Simulation summary

SevenNet-0 (machine-learned potential) run on C2 N1 Ti6 in P42/mnm, (100) slab, film 7.4 angstroms in thickness finished: surface energy σ = 2.41 J/m2
r²SCAN run on Ti1 V3 in Cmcm, (001) slab, film 8.4 angstroms in thickness finished: surface energy σ = 2.29 J/m2